DFT results

CoCu4(100) surface [C2/m], 14.6 Å film by PBE → net magnetic moment μ 0.3 μ_B/atom
BaCu2As2(101) surface [I4/mmm], 3.9 Å film by r2SCAN → surface energy σ 0.7 J/m²